DFT results

SbCrO₃ (space group R3c) | HSE06 (remark: doubtful) | formation energy: -1.69 eV per atom
Mg₃Zn₄S₅Se₂ (space group R3m) | MS-PBEl (remark: doubtful: it includes the strain energy of another functional's geometry) | formation energy: -0.97 eV per atom
Zr5Zn (space group P-62m) | r2SCAN | formation energy: -0.02 eV per atom
Sc₂ZrPdPt₂ (space group C2/c) | r2SCAN | formation energy: -1.12 eV per atom
BaMgLi2V2O8 (space group P-3) | HSE06 | formation energy: -2.70 eV per atom
CaAg₃Ga (space group I4mm) | MS1 | formation energy: -0.26 eV per atom
Cs₂CdSnBr₆ (space group Fm3̄m) | r2SCAN | formation energy: -1.53 eV per atom
Ga3Al4P7 (space group R3m) | PET-MAD-S 1.6+D3(BJ) (machine-learned potential) | formation energy: -0.63 eV per atom
Ta3MoN2 (space group P3m1) | HSE06 (remark: doubtful: it includes the strain energy of another functional's geometry) | formation energy: -0.68 eV per atom
ordered SnS₀.₂₅Se₀.₅Te₀.₂₅ (space group P2/m) | r2SCAN | formation energy: -0.35 eV per atom
SnS2 (space group Fd-3m) | rVV10 | formation energy: -0.49 eV per atom [measured: SnS2 (P-3m1): formation enthalpy = -153.55 kJ/mol (298 K)]
NaAlSe₂ (space group C2/c) | PET-OMat-S (machine-learned potential) | formation energy: -1.04 eV per atom